Simulation summary

Q: What does DD-r2SCANH give for substitutional chlorine on the iodine site (Cl_I) (next to 1 Ge) in GeHgI₆K₂ (R3) (1 of 24 replaced) (remark: doubtful: the step to a band edge, which was taken from another method's bands, may not hold here)?
A: The computed widest gap near the Fermi level is 3.989 eV and the computed gap between filled and empty levels is 3.989 eV.